tetragonal Mn4Ta3Hf (space group P4/mmm, #123); DFT (r2SCAN); interband ε_2 averaged over 800–2500 nm 15
cubic Ni6Y12Te (space group Im-3, #204); DFT (r2SCAN); R at λ = 450 nm 52 %; R at λ = 550 nm 49 %; R at λ = 633 nm 49 %; R at λ = 650 nm 49 %
monoclinic MoFeSr2O6 (space group P2_1/c, #14); hybrid DFT (HSE06); theoretical min. direct gap 0.52 eV
Ca2ZnRuO6 (space group C2/m); DFT (r2SCAN); magnetic moment on the ruthenium atom 1.10 Bohr magnetons
ZnSnSbP (space group Cc); r2SCAN+rVV10; theoretical E_gap 0.59 eV
trigonal Cu2TlCs3Br8 (space group P-3m1, #164); r2SCAN+rVV10 shifted to the HSE06 gap; n(0) 3.24; optical permittivity ε_opt 10.5; real part of the complex refractive index at 589 nm 0.35; Δn(λ → ∞) 0.238; birefringence (λ = 589 nm) 0.086; threshold energy for direct absorption of 1 per micrometer 0.58 eV
rhombohedral Ti3ON (space group R3c, #161); DFT (r2SCAN); R at λ = 450 nm 48 %; R at λ = 550 nm 50 %; R at λ = 633 nm 48 %; R at λ = 650 nm 48 %
rhombohedral Ga4Ir2RuCa (space group R-3m, #166); DFT (r2SCAN); ε_2 at 3 eV excluding the intraband (Drude) term 13; ε_2 at 5 eV excluding the intraband (Drude) term 5.5
orthorhombic Zn2PtSc2 (space group Cmmm, #65); DFT (r2SCAN); width of the hyperbolic region 0.00 eV; interband ε_2 averaged over 800–2500 nm 30
orthorhombic AlW5Nb6 (space group Immm, #71); DFT (r2SCAN); g(E_F) 0.57 per eV per atom
orthorhombic Cu14IrNi (space group Amm2, #38); DFT (r2SCAN); avg. Bader charge (Ni) 0.02 e; avg. Bader charge (Ir) -0.68 e; avg. Bader charge (Cu) 0.05 e
monoclinic C12H10Co2O11S2 (space group C2/c, #15); r2SCAN+rVV10; minimum hydrogen–oxygen bond distance d_min 0.97 angstrom; minimum hydrogen–carbon bond distance d_min 1.08 angstrom; minimum carbon–oxygen bond distance d_min 1.26 angstrom; d_NN(C–C) 1.38 angstrom; minimum carbon–sulfur bond distance d_min 1.71 angstrom; minimum cobalt–oxygen bond distance d_min 2.00 angstrom
orthorhombic PdSi; DFT (r2SCAN); C11 255 GPa; C12 131 GPa; C13 109 GPa; C22 187 GPa; C23 151 GPa; C33 254 GPa
triclinic C13H9N5O2 (space group P-1, #2); r2SCAN+rVV10; formation energy per atom 0.04 eV/atom
monoclinic AmSr2SbO6 (space group P2_1/c, #14); DFT (r2SCAN); magnitude of the Am spin magnetic moment with spin-orbit coupling 5.17 Bohr magnetons; net spin moment with SOC 5.84 μB per formula unit
rhombohedral Ag2Ca4Ge (space group R-3m, #166); DFT (r2SCAN); zz component of the Ag electric-field-gradient tensor in its principal axis system -1.26 ×10²¹ V/m²; EFG asymmetry parameter η at the Ag site 0.00; zz component of the Ge electric-field-gradient tensor in its principal axis system 0.09 ×10²¹ V/m²; EFG asymmetry parameter η at the Ge site 0.00; unsigned quadrupole coupling constant (QCC) of Ge 0.444 MHz; maximum germanium nuclear quadrupole resonance (NQR) frequency 0.074 MHz